First-principles data

[transition-state theory on rev-vdW-DF2//r²SCAN+rVV10] amorphous SiO2 surface with an OH density of 4.1 nm⁻², reaction O-H* + TiI4 → O-TiI3* + HI at a full inhibitor layer of (dimethylamino)trimethylsilane (bound by SiMe3(NMe2) + H* → SiC3H9* + C2H7N; 2.8 per nm²), less one molecule per cell,, A = 1.45 nm², P = 10 Pa (remark: not checked against measurements; one patch of a glass that a learned potential made; the slab has a lower form; with estimated vibrations): log10 of the net rate per site in s⁻¹, ignoring competing reactions (250 °C) = -5.0, log10 of the net rate per site in s⁻¹, ignoring competing reactions (400 °C) = -4.1, log10 of the net rate per site in s⁻¹, ignoring competing reactions (550 °C) = -3.5
[transition-state theory on rev-vdW-DF2//r²SCAN+rVV10] amorphous HfO2 with 6.7 OH per nm², reaction O-H* + HfCl4 → O-HfCl3* + HCl at a full inhibitor layer of isopropanol (bound by iPrOH + OH* → C3H7O* + H2O; 5.0 per nm²), 1.19 nm² cell, gas at 10 Pa (remark: not checked against measurements; from a constrained structure, not a true saddle; includes a rearrangement of the surface; one patch of a glass that a learned potential made; other bonds change too; with estimated vibrations): log10 of the net rate per site in s⁻¹, ignoring competing reactions (150 °C) = -25.3, log10 of the net rate per site in s⁻¹, ignoring competing reactions (250 °C) = -20.7, log10 of the net rate per site in s⁻¹, ignoring competing reactions (350 °C) = -17.5
[r²SCAN+rVV10] clean (100) facet of Cu, reaction Ru(tmm)(CO)3 → Ru(tmm)(CO)2* + CO* (Ru(tmm)(CO)3 = tricarbonyl(trimethylenemethane)ruthenium) at a full inhibitor layer of butanethiol (bound by BuSH → C4H9S* + ½ H2; 5.9 per nm²), less one molecule per cell,, 1.01 nm² periodic slab model (remark: not checked against measurements; the reference layer relaxed to a lower form): transition-state energy (relative to the separated reactants) = 1.45 eV, activation barrier (from the adsorbed state) = 1.89 eV, shift of the transition-state energy by the inhibitor (inhibited less uninhibited surface, each at its best site) = 2.69 eV
[transition-state theory on rev-vdW-DF2//r²SCAN+rVV10 (no better than guessing on published processes)] Cu(100), with half a layer of Cl in fourfold hollows (c(2×2)) versus amorphous SiO2 with 4.1 OH per nm², initial uptake of tricarbonyl(trimethylenemethane)ruthenium with no inhibitor, precursor at 10 Pa (remark: this method missed its lab check on sticking probabilities; first steps on ideal surfaces, not a film's selectivity; one patch of a glass that a learned potential made; the reference surface relaxed to a lower form; the slab has a lower form; this approach missed its lab check on selectivity; uptake on Cl-covered Cu may be too high): log10 of the uptake rate on Cl-covered Cu over that on SiO2 (150 °C) = -15.5
[transition-state theory on r²SCAN+rVV10] Cu2O(100) with a bridging OH density of 5.6 nm⁻², as a model of the native oxide on Cu, reaction O-H* + Ru(EtCp)2 → O-Ru(EtCp)* + EtCpH (Ru(EtCp)2 = bis(ethylcyclopentadienyl)ruthenium), A = 1.43 nm², P = 10 Pa (remark: this method missed its lab check on sticking probabilities): log10 of the prefactor of the reaction from the adsorbed state in s⁻¹ (250 °C) = 12.8, log10 of the rate constant of the reaction from the adsorbed state in s⁻¹ (250 °C) = -6.5
[transition-state theory on optB88-vdW//r²SCAN+rVV10] bare Mo(110), Si(NCO)4 adsorbed on a full inhibitor layer of aniline (bound by aniline → C6H6N* + ½ H2; 2.6 per nm²), 1.54 nm² cell (remark: not checked against measurements; with estimated vibrations): Arrhenius activation energy of molecular desorption (250 °C) = 0.74 eV, log10 of the rate constant of molecular desorption in s⁻¹ (150 °C) = 8.9, log10 of the rate constant of molecular desorption in s⁻¹ (250 °C) = 10.6, log10 of the rate constant of molecular desorption in s⁻¹ (350 °C) = 11.7
[optB88-vdW//r²SCAN+rVV10] clean (110) facet of W, reaction [C4H9S]* + Mo(PhEt)2 → [C4H9S]Mo(PhEt)* + PhEt (Mo(PhEt)2 = bis(ethylbenzene)molybdenum) at a full inhibitor layer of butanethiol (bound by BuSH → C4H9S* + ½ H2; 6.1 per nm²), 1.48 nm² periodic slab model (remark: not checked against measurements; from a constrained structure, not a true saddle; its electronic state is in doubt): activation barrier (from the adsorbed state) = 9.97 eV
[transition-state theory on ωB97M-V//r²SCAN+rVV10] β-Si3N4(0001) with 6.0 Si-H and 6.0 NH per nm², reaction Si-H* + HfCp(NMe2)3 → Si-Hf(C5H5)(NMe2)2* + HNMe2 (HfCp(NMe2)3 = (cyclopentadienyl)tris(dimethylamido)hafnium), 1.50 nm² cell, gas at 10 Pa (remark: r2SCAN+rVV10 missed its lab check on sticking probabilities; a lower path may exist; with estimated vibrations): log10 of the rate constant of the reaction from the adsorbed state in s⁻¹ (250 °C) = -11.1
[transition-state theory on rev-vdW-DF2//r²SCAN+rVV10] bare (100) face of TiN, (ethylcyclopentadienyl)(pyrrolyl)ruthenium adsorbed on a full inhibitor layer of butanethiol (bound by BuSH → C4H9S* + ½ H2; 5.6 per nm²), A = 1.78 nm², P = 10 Pa (remark: not checked against measurements; its electronic state is in doubt; the reference layer relaxed to a lower form; with estimated vibrations): log10 of the equilibrium fractional coverage by the intact molecule, ignoring reactions (250 °C) = -11.1
[transition-state theory on rev-vdW-DF2//r²SCAN+rVV10] Ru(0001), with a quarter layer of O in hcp hollows (2×2), reaction HfCp(NMe2)3 → Hf(NMe2)3* + C5H5* (HfCp(NMe2)3 = (cyclopentadienyl)tris(dimethylamido)hafnium), 1.01 nm² cell, gas at 10 Pa (remark: this method missed its lab check on sticking probabilities; crowded by its periodic images; from a constrained structure, not a true saddle; the adsorbed molecule has a nearly broken bond; with estimated vibrations): log10 of the rate constant of the reaction from the adsorbed state in s⁻¹ (250 °C) = 6.6
[transition-state theory on r²SCAN+rVV10] dimerized Si(100)-(2×1) surface saturated with one H atom per dimer atom, reaction Si-H* + Ru(dmpd)2 → Si-Ru(dmpd)* + Hdmpd (with further changes of bonds; Ru(dmpd)2 = bis(2,4-dimethylpentadienyl)ruthenium), A = 1.18 nm², P = 10 Pa (remark: this method missed its lab check on sticking probabilities; a lower path may exist; crowded by its periodic images; the saddle may be that of another motion): log10 of the prefactor of the reaction from the adsorbed state in s⁻¹ (250 °C) = 13.2, log10 of the rate constant of the reaction from the adsorbed state in s⁻¹ (250 °C) = 1.0, log10 of the reverse rate constant in s⁻¹ (250 °C) = 2.1, log10 of the reaction probability per collision (250 °C) = -11.9
[optB88-vdW//r²SCAN+rVV10] wurtzite ZnO(0001) surface hydroxylated with 5.6 OH/nm² at bridging sites, tetrakis(dimethylamido)hafnium adsorbed on a full inhibitor layer of butanethiol (bound by BuSH + OH* → C4H9S* + H2O; 5.5 per nm²), 1.44 nm² periodic slab model (remark: not checked against measurements; the polar slab has an unscreened field): molecular adsorption energy (negative if bound) = -0.76 eV
[transition-state theory on HSE06-D3(BJ)//r²SCAN+rVV10] hydroxylated monoclinic ZrO2(-111), with 4.5 bridging OH per nm², carrying the product of Mo(PhEt)2 → Mo(PhEt)* + PhEt, H2 adsorbed, A = 1.33 nm², P = 10 Pa (remark: not checked against measurements; the precursor's own reaction is doubtful): log10 of the equilibrium fractional coverage by the intact molecule, ignoring reactions (250 °C) = -7.5
[transition-state theory on r²SCAN+rVV10] Si0.5Ge0.5(100)-(2×1), with one H on each dimer atom, reaction GeCl4 → GeCl3* + Cl*, 1.22 nm² cell, gas at 10 Pa (remark: this method missed its lab check on sticking probabilities; one random arrangement of the alloy; other bonds change too; with estimated vibrations): log10 of the prefactor of the reaction from the adsorbed state in s⁻¹ (250 °C) = 12.4, log10 of the rate constant of the reaction from the adsorbed state in s⁻¹ (250 °C) = -2.6
[rev-vdW-DF2//r²SCAN+rVV10] AlN(0001), with NH2 on three in four of the top Al atoms and NH3 on the rest, carrying the product of Mo(C6H6)2 → Mo(C6H6)* + C6H6, reaction Mo(C6H6)* + H2 → MoH(C6H6·H)*, 1.00 nm² periodic slab model (remark: not checked against measurements; the polar slab has an unscreened field; the precursor's own reaction is doubtful): reaction energy (from the separated reactants to the adsorbed products) = -0.35 eV
[transition-state theory on optB88-vdW//r²SCAN+rVV10] wurtzite CoO(0001) with 5.7 bridging OH per nm² (a model of cobalt's native oxide), reaction Mo(cht)(CO)3 → Mo(cht)(CO)2* + CO (Mo(cht)(CO)3 = tricarbonyl(cycloheptatriene)molybdenum), 1.40 nm² cell, gas at 10 Pa (remark: r2SCAN+rVV10 missed its lab check on sticking probabilities; an approximate top, which may be no true saddle; includes a rearrangement of the surface; the adsorbed molecule has a nearly broken bond; the saddle may be that of another motion; this method nearly closes the oxide's gap): log10 of the net rate per site in s⁻¹, ignoring competing reactions (150 °C) = -5.2, log10 of the net rate per site in s⁻¹, ignoring competing reactions (250 °C) = -2.0, log10 of the net rate per site in s⁻¹, ignoring competing reactions (350 °C) = -1.5, log10 of the net rate per site in s⁻¹, ignoring competing reactions (450 °C) = -1.2
[transition-state theory on r²SCAN+rVV10] amorphous WO3 with 4.1 OH per nm² (a model of tungsten's native oxide), carrying the product of O-H* + Ru(EtCp)(dmpd) → O-Ru(EtCp)* + Hdmpd, H2 adsorbed, 1.46 nm² cell, gas at 10 Pa (remark: not checked against measurements; one patch of a glass that a learned potential made; the precursor's own reaction is doubtful): log10 of the equilibrium fractional coverage by the intact molecule, ignoring reactions (250 °C) = -6.6
[transition-state theory on optB88-vdW//r²SCAN+rVV10] amorphous Al2O3 surface with an OH density of 7.2 nm⁻², reaction O-H* + GaCl3 → O-GaCl2* + HCl at a full inhibitor layer of aniline (bound by aniline + OH* → C6H6N* + H2O; 4.5 per nm²), less one molecule per cell,, A = 1.11 nm², P = 10 Pa (remark: not checked against measurements; one patch of a glass that a learned potential made; the slab has a lower form; with estimated vibrations): Arrhenius activation energy of the reaction from the adsorbed state (250 °C) = 0.96 eV, log10 of the rate constant of the reaction from the adsorbed state in s⁻¹ (250 °C) = 3.8, log10 of the reverse rate constant in s⁻¹ (250 °C) = 8.5, Arrhenius activation energy of desorption of the gaseous product (250 °C) = 0.37 eV, log10 of the rate constant of desorption of the gaseous product in s⁻¹ (250 °C) = 11.4, log10 of the reaction probability per collision (250 °C) = -2.4
[transition-state theory on optB88-vdW//r²SCAN+rVV10] clean NiSi(010) (Pnma setting, b the shortest axis), reaction MoCl5 → MoCl4* + Cl* at a full inhibitor layer of butanethiol (bound by BuSH → C4H9S* + H*; 4.4 per nm²), A = 1.13 nm², P = 10 Pa (remark: not checked against measurements; each molecule is taken to wait as the bound ion; other bonds change too; the adsorbed precursor is ionized, so this holds only at about one per cell; the product can fall back, so it assumes a further step that takes 1 s; the slab has a lower form; with estimated vibrations): log10 of the net rate per site in s⁻¹, ignoring competing reactions (250 °C) = -9.4, log10 of the net rate per site in s⁻¹, ignoring competing reactions (400 °C) = -9.3, log10 of the net rate per site in s⁻¹, ignoring competing reactions (550 °C) = -10.1
[transition-state theory on rev-vdW-DF2//r²SCAN+rVV10] amorphous MoO3 with 4.1 OH per nm² (a model of molybdenum's native oxide), reaction O-H* + Ru(cymene)(chd) → O-Ru(cymene)(chd·H)* (Ru(cymene)(chd) = (1,3-cyclohexadiene)(p-cymene)ruthenium), 1.46 nm² cell, gas at 10 Pa (remark: this method missed its lab check on sticking probabilities; a lower path may exist; an upper limit; from a constrained structure, not a true saddle; one patch of a glass that a learned potential made; the product can fall back, so it assumes a further step that takes 1 s; with estimated vibrations): log10 of the net rate per site in s⁻¹, ignoring competing reactions (150 °C) = -6.9, log10 of the net rate per site in s⁻¹, ignoring competing reactions (250 °C) = -6.8, log10 of the net rate per site in s⁻¹, ignoring competing reactions (350 °C) = -8.1, log10 of the net rate per site in s⁻¹, ignoring competing reactions (450 °C) = -9.1
[RPBE//r²SCAN+rVV10] clean (0001) facet of Co, reaction Ru(acac)2(CO)2 → Ru(acac)(CO)2* + acac* (Ru(acac)2(CO)2 = bis(acetylacetonato)dicarbonylruthenium), 1.47 nm² periodic slab model (remark: r2SCAN+rVV10 missed its lab check on barriers; a higher saddle may lie on the way; crowded by its periodic images; the adsorbed molecule has a nearly broken bond): activation barrier (from the adsorbed state) = 0.34 eV
[rev-vdW-DF2//r²SCAN+rVV10] clean (111) facet of Pt, reaction [C2H3O2]* + Ru(tmm)(CO)3 → [C2H3O2]Ru(tmm)(CO)2* + CO (Ru(tmm)(CO)3 = tricarbonyl(trimethylenemethane)ruthenium) at a full inhibitor layer of acetic acid (bound by AcOH → C2H3O2* + ½ H2; 7.2 per nm²), less one molecule per cell,, 1.67 nm² periodic slab model (remark: not checked against measurements): reaction energy (from the separated reactants to the adsorbed products) = -0.69 eV, reaction energy (from the separated reactants to the separated products) = 1.08 eV